DFT results

According to DFT-LDA, polar orthorhombic ZrO₂ (No. 29) with La on 12.5% of cation sites, filling adjacent cation planes perpendicular to the b axis one after another, and compensating vacancies on 3.12% of O sites (fully relaxed (zero stress), Zr₂₈La₄O₆₂ supercell, single ferroelectric domain, Voigt axes 1 ∥ long lattice vector and 3 ∥ P counted from fluorite) (remark: not checked against measurements; linear only in small strains; functionals disagree widely) has a piezoelectric constant e33 of -0.49 C m⁻².